Within rev-vdW-DF2, the reaction Al(EtCp)Cl2* → AlCl2* + (EtCp)* on Al-terminated Ni2Al3(10-11) (remark: this method missed its lab check) is found to have an E_a from the adsorbed reactant of 0.46 eV and a saddle-point energy with respect to the gaseous reactant of -2.06 eV. the elementary step CF3C(O)O* → CF2C(O)O* + F* on F-covered Ir(111) with 7.8 preadsorbed F atoms per nm² (in-plane cell area 1.03 nm²) was studied in rev-vdW-DF2 (remark: this method missed its lab check on clean surfaces' barriers), where its E_a from the adsorbed reactant equals 1.32 eV, its reverse reaction barrier with respect to separately adsorbed products equals 0.37 eV and its transition-state destabilisation relative to the clean surface, both energies referenced to the gas (positive = less stable) equals -0.31 eV. the reaction Ru(Me-amd)2(CO)2* → Ru(CH3NC(CH3)NCH2)(Me-amd)(CO)2* + H* on Ru(0001) precovered with 3.8 NH per nm² (1.59 nm² cell, Me-amd: N,N'-dimethylacetamidinate) was studied in r²SCAN+rVV10//rev-vdW-DF2 (remark: the same calculation in rev-vdW-DF2 missed its lab check on clean surfaces' barriers), where its E_a from the adsorbed reactant equals 0.52 eV and its saddle-point energy with respect to the gaseous reactant equals -3.94 eV. Within r²SCAN+rVV10//rev-vdW-DF2, the reaction EtCpH* → (EtCp)* + H* on Rh(100) (EtCpH: 1-ethylcyclopentadiene) (remark: the same calculation in rev-vdW-DF2 missed its lab check) is found to have an E_a from the adsorbed reactant of 0.08 eV and a saddle-point energy with respect to the gaseous reactant of -3.02 eV. Within rev-vdW-DF2, the reaction TaBr5* → TaBr4* + Br* on Si-terminated TaSi2(10-12) precovered with 3.9 N(CH3)2 per nm² (in-plane cell area 1.53 nm²) (remark: this method missed its lab check on clean surfaces' barriers; it may split as it lands; the surface itself rearranges) is found to have an E_a from the adsorbed reactant of 0.65 eV. the reaction Hf(HCl)CpNCl2* → HfCpNCl2* + HCl* on Hf/N-terminated HfN(100) was studied in r²SCAN+rVV10//rev-vdW-DF2 (remark: the same calculation in rev-vdW-DF2 missed its lab check; an adsorbate's ring lies on the surface, and has nearly left its metal; freeing the products takes more than this barrier; only an estimate, as no saddle converged; a reactant or product has no intact minimum), where its E_a from the adsorbed reactant equals 0.23 eV. the elementary step AlCl3* → AlCl2* + Cl* on CoAl(110) (Al/Co termination) precovered with 6.6 Cl nm⁻² (in-plane cell area 0.91 nm²) was studied in optB88-vdW//rev-vdW-DF2 (remark: the same calculation in rev-vdW-DF2 missed its lab check on clean surfaces' barriers; the layer rearranges into a higher form than its reference, and a lower one may exist; an adsorbed state may be short-lived; the saddle has no imaginary mode on a rigid slab), where its E_a from the adsorbed reactant equals 0.68 eV. Within r²SCAN+rVV10//rev-vdW-DF2, the reaction AlH2(Me-amd)* → AlH2* + Me-amd* on Al/Ru-terminated RuAl(110) (Me-amd: N,N'-dimethylacetamidinate) (remark: the same calculation in rev-vdW-DF2 missed its lab check; only an estimate, as no saddle converged; the slab's lower magnetic state isn't used; further bonds break past the saddle) is found to have an E_a from the adsorbed reactant of 1.60 eV and a saddle-point energy with respect to the gaseous reactant of -2.82 eV. the dissociation of adsorbed CHCHC into adsorbed CHCC and adsorbed H on the Si-terminated (021) surface of ZrSi2 (c < a < b setting) was studied in rev-vdW-DF2 (remark: this method missed its lab check; a much lower path may exist), where its E_a from the adsorbed reactant equals 1.46 eV. Within rev-vdW-DF2, the reaction Me-amd* → CH3NC(CH2)NCH3* + H* on Al/Cu-terminated θ-CuAl2(101) (Me-amd: N,N'-dimethylacetamidinate) (remark: this method missed its lab check) is found to have an E_a from the adsorbed reactant of 1.31 eV. Within rev-vdW-DF2, the reaction Mo((CH3)3CN)2* → Mo(CH3C(CH2)(CH3)N)((CH3)3CN)* + H* on Si-terminated Mo5Si3(110) (remark: this method missed its lab check) is found to have an E_a from the adsorbed reactant of 1.50 eV. Within RPBE//rev-vdW-DF2, MoF3* → MoF2* + F* on the Si-terminated (10-11) surface of hexagonal MoSi2 (remark: the surface itself rearranges; a bond is so stretched that an adsorbate may be little more than its pieces; the saddle has no imaginary mode on a rigid slab; the path may not begin at the reactant's pose) is found to have an E_a from the adsorbed reactant of 0.12 eV. Within optB88-vdW//rev-vdW-DF2, the dissociation of adsorbed MoO2I2 into adsorbed MoOI2 and O on C2H5-precovered Mo(110) (3.6 C2H5 per nm²) (in-plane cell area 1.12 nm²) (remark: the same calculation in rev-vdW-DF2 missed its lab check on clean surfaces' barriers; the layer rearranges into a higher form than its reference, and a lower one may exist) is found to have an E_a from the adsorbed reactant of 0.67 eV, a saddle-point energy with respect to the gaseous reactant of -4.60 eV and a transition-state destabilisation relative to the clean surface, both energies referenced to the gas (positive = less stable) of 1.15 eV. the reaction Si2Cl6* → 2 SiCl3* on Co/Si-terminated CoSi(100) precovered with 2.6 acac per nm² (1.56 nm² cell, acac: acetylacetonate) was studied in RPBE//rev-vdW-DF2 (remark: a lower path, on which other bonds change too, may exist; the reactant is unbound in this method, so this means little), where its E_a from the adsorbed reactant equals 3.86 eV. Within RPBE//rev-vdW-DF2, Si3H8* dissociation into SiH3SiHSiH3* and H* on the Si-terminated (112) surface of tetragonal WSi2 with 12.9 preadsorbed O atoms per nm² (in-plane cell area 1.24 nm²) (remark: the surface itself rearranges; it may split as it lands; may include a further rebuilding of the surface; the reactant is unbound in this method, so this means little) is found to have an E_a from the adsorbed reactant of 1.46 eV. the reaction HBr* → Br* + H* on Sc/Si-terminated ScSi(010) (axes c < a < b) was studied in r²SCAN+rVV10//rev-vdW-DF2 (remark: the same calculation in rev-vdW-DF2 missed its lab check; the saddle is mainly another motion than the bond's breaking), where its E_a from the adsorbed reactant equals 0.03 eV and its saddle-point energy with respect to the gaseous reactant equals -0.43 eV. the reaction CH3C(O)CHC(CH2)O* → CH3CCHC(CH2)O* + O* on Al-terminated NiAl(100) was studied in RPBE//rev-vdW-DF2, where its E_a from the adsorbed reactant equals 0.44 eV. Within optB88-vdW//rev-vdW-DF2, the reaction Al(hfac)* → Al* + hfac* on Al/Cu-terminated η2-CuAl(001) (axes b < c < a) (hfac: hexafluoroacetylacetonate) (remark: the same calculation in rev-vdW-DF2 missed its lab check; the barrier may be too low, as DFT didn't follow the whole path) is found to have an E_a from the adsorbed reactant of 1.42 eV. the reaction Pt(CH3)2(CO)2* → Pt(CH3)2(CO)* + CO* on Si-terminated PtSi(011) (axes b < a < c) precovered with 3.8 CH3 per nm² (in-plane cell area 1.58 nm²) was studied in RPBE//rev-vdW-DF2 (remark: the reactant is unbound in this method, so this means little), where its E_a from the adsorbed reactant equals 0.11 eV. Within rev-vdW-DF2, the elementary step SiCl4* → SiCl3* + Cl* on the Si termination of CoSi2(111) at 5.4 nm⁻² Co precoverage (in-plane cell area 1.12 nm²) (remark: this method missed its lab check on clean surfaces' barriers; the program warned about an electronic state; the saddle is mainly another motion than the bond's breaking) is found to have an E_a from the adsorbed reactant of 0.25 eV and a saddle-point energy with respect to the gaseous reactant of -0.78 eV. CH3NH* → CH3* + NH* on Pt(111) was studied in optB88-vdW//rev-vdW-DF2 (remark: the same calculation in rev-vdW-DF2 missed its lab check), where its E_a from the adsorbed reactant equals 1.82 eV. CH3CH2I(ads) → C2H5(ads) + I(ads) on the Cu(111) surface was studied in rev-vdW-DF2 (remark: this method missed its lab check; a structure isn't fully relaxed), where its E_a from the adsorbed reactant equals 0.46 eV and its saddle-point energy with respect to the gaseous reactant equals -0.21 eV. Within r²SCAN+rVV10//rev-vdW-DF2, the elementary step Si2H6* → 2 SiH3* on a NiSi(111) slab exposing both Ni and Si and precovered with 1.7 CH2CHCH2/nm² (in-plane cell area 1.16 nm²) (remark: the same calculation in rev-vdW-DF2 missed its lab check on clean surfaces' barriers; an adsorbed state may be short-lived; it may split as it lands; the saddle has no imaginary mode on a rigid slab; the surface itself rearranges; an earlier saddle may be higher) is found to have an E_a from the adsorbed reactant of 0.01 eV. the reaction SiH2Cl2* → SiH2Cl* + Cl* on Si-terminated IrSi(011) (axes b < a < c) precovered with 8.9 Cl per nm² (in-plane cell area 1.57 nm²) was studied in optB88-vdW//rev-vdW-DF2 (remark: the same calculation in rev-vdW-DF2 missed its lab check on clean surfaces' barriers; the layer rearranges into a higher form than its reference, and a lower one may exist), where its E_a from the adsorbed reactant equals 0.98 eV, its reverse reaction barrier with respect to separately adsorbed products equals 0.84 eV and its saddle-point energy with respect to the gaseous reactant equals 0.55 eV. dissociation of adsorbed AlH2F into AlHF* and H* on Al-terminated ZrAl3(110) (D0₂₃ structure) was studied in r²SCAN+rVV10//rev-vdW-DF2 (remark: the same calculation in rev-vdW-DF2 missed its lab check), where its E_a from the adsorbed reactant equals 0.32 eV and its saddle-point energy with respect to the gaseous reactant equals -1.99 eV.